First-principles data

* GaInZnO4 (R3m), gallium-site tantalum, modeled as ordered, 1 x 10^20 defects per cm^3 of charge +2, ignoring phonon scattering by free carriers, mean over all directions: PBEsol (partly with r2SCAN force constants) + T-matrix and Boltzmann transport (remark: the same calculation in r2SCAN missed its lab check on dopants that give free carriers; the defect's scattering is probably a little low; the real, disordered material conducts heat much less well; probably a little high, from the phonon mesh) reduction of the lattice thermal conductivity at 300 K 19 %, added thermal resistivity at 300 K 10 m K/kW
* gaseous BMe2F, name: fluorodimethylborane: PBE0-D3(BJ)//ωB97X-D3(BJ) vertical ionization energy 10.99 eV, adiabatic ionization energy 10.20 eV